Calculated properties

* Ti<sub>2</sub>Ru<sub>3</sub>Al (P4/mmm): HSE06 hybrid DFT volume 14 Å³ per atom
* CdI2-type VI<sub>2</sub> (P-3m1), ε_[1-100] = -3%, uniaxial: MACE-MPA-0+D3(BJ) (machine-learned potential) volume 32 Å³ per atom